HfZr27Te26 in Amm2 by r2SCAN => net magnetization 0.00 μB/atom
TbCrTeO6 in P-31c by r2SCAN+U (remark: 4f moments left out) => net magnetization 0.00 μB/atom
LuAlSi in Cmcm by r2SCAN => net magnetization 0.00 μB/atom
Ce2NiRu in P21/c by r2SCAN => net magnetization 0.00 μB/atom
molybdenum dinitride in Fd3̄m, No. 227 by r2SCAN => net magnetization 0.00 μB/atom
Mn₇Fe in Im3̄m, No. 229 by r2SCAN => net magnetization 0.61 μB/atom
Ga₃₂Al₁₅O₆₉(BO₃) in P3, No. 143 by r2SCAN => net magnetization 0.00 μB/atom
ordered Cu₂Sn₀.₇₅Ge₀.₂₅S₃ in P1, No. 1 by HSE06 => net magnetization 0.00 μB/atom
CdMn₁₆Cr₇O₃₂ in P1, No. 1 by HSE06 (remark: the magnetic order is undecided) => net magnetization 0.07 μB/atom
Ba₄Pt in P2/m, No. 10 by r2SCAN (remark: the magnetic order is undecided) => net magnetization 0.08 μB/atom
calcium carbide-I by B3LYP => net magnetization 0.00 μB/atom
corundum-type indium oxide by r2SCAN+rVV10 => net magnetization 0.00 μB/atom
β-zirconium molybdate by HSEsol => net magnetization 0.00 μB/atom
RuCuGe₂₄Si₃₂P₆ in P1, No. 1 by r2SCAN => net magnetization 0.00 μB/atom
SrZnAs₂O₇ in P2₁/c, No. 14 by HSE06 => net magnetization 0.00 μB/atom
Dy₂FeCo₂ in Immm, No. 71 by r2SCAN (remark: 4f moments left out) => net magnetization 0.00 μB/atom
ordered Mg₀.₅Cd₀.₅Te₀.₅Se₀.₅ in R3m, No. 160 by r2SCAN => net magnetization 0.00 μB/atom
SrMg₂₄Zn₃Ni₄O₃₂ in I4/mmm, No. 139 by r2SCAN+U => net magnetization 0.00 μB/atom
Ca₁₆CN₈F₇ in P1̄, No. 2 by HSE06 => net magnetization 0.00 μB/atom
Zr₅ZnSn₃ in P6₃/mcm, No. 193 by r2SCAN => net magnetization 0.00 μB/atom
GdMgIn in P6̄2m, No. 189 by r2SCAN => net magnetization 0.00 μB/atom
PtHfTe₄ in Pmn2₁, No. 31 by r2SCAN+D4 => net magnetization 0.00 μB/atom
PdAg₆ in R3̄m, No. 166 by PBEsol => net magnetization 0.00 μB/atom
barium hexafluorohafnate in Cmme, No. 67 by r2SCAN => net magnetization 0.00 μB/atom
HgCdTeS in R3m by r2SCAN+rVV10 => net magnetization 0.00 μB/atom
Ba₂SrPd in Immm, No. 71 by r2SCAN => net magnetization 0.00 μB/atom
Y₂SiO₄(CO₃) in P1̄, No. 2 by r2SCAN => net magnetization 0.00 μB/atom
Hf₂₄CrGe₁₅ in Imm2, No. 44 by r2SCAN => net magnetization 0.06 μB/atom
Pr₂Ni₃P₄ in P4̄m2, No. 115 by r2SCAN (remark: 4f moments left out) => net magnetization 0.00 μB/atom
rutile palladium dioxide by r2SCAN (remark: the magnetic order is undecided) => net magnetization 0.05 μB/atom
Rb₃Pd₄F₁₂ in Im3̄m, No. 229 by r2SCAN+rVV10 => net magnetization 0.00 μB/atom
Ni2GaGe3 in P-4m2 by r2SCAN => net magnetization 0.00 μB/atom